{"compound": "Zn(0001) on C(001) (diamond structure)", "method": "r2SCAN+rVV10", "spacing [Å]": 2.01}
{"compound": "CoO (100) [Fm-3m]/AgCoO2 (10-10) [P6_3/mmc] interface", "method": "r2SCAN+rVV10 with HSE06 band edges", "valence offset (film less substrate) [eV]": 0.53, "conduction offset (film less substrate) [eV]": 1.35}
{"compound": "RbLuSe2 (0001) [R-3m] on a Ba2HfS4 (001) [I4/mmm] substrate", "method": "r2SCAN+rVV10", "work of separation [J/m²]": 0.23, "shortest distance across [Å]": 3.39, "interface dipole [eV]": -1.49}
{"compound": "SrGd2O4 (001) [Pnma]/InSe (0001) [R3m] interface", "method": "r2SCAN+rVV10 with HSE06 band edges", "remark": "4f levels left out", "valence offset (film less substrate) [eV]": -0.70, "conduction offset (film less substrate) [eV]": 3.27}
{"compound": "Ba2In2O5 (100) [Ima2] on a Sr3Ti2O7 (001) [I4/mmm] substrate", "method": "r2SCAN+rVV10", "work of separation [J/m²]": 1.25, "shortest distance across [Å]": 2.08, "interface dipole [eV]": 1.80}
{"compound": "VPt on 3C-SiC(001)", "method": "DFT-r2SCAN", "interface energy [J/m²]": 1.14}
{"compound": "PtBi2 contact to SiGe (110)", "method": "r2SCAN with HSE06 band edges", "remark": "this method failed its lab check", "electron barrier [eV]": 0.86, "hole barrier [eV]": 0.18}
{"compound": "BaZrO3 (110) [Pm-3m]/LaInO3 (001) [Pnma] interface", "method": "r2SCAN+rVV10 with HSE06 band edges", "valence offset (film less substrate) [eV]": -0.44, "conduction offset (film less substrate) [eV]": -0.11}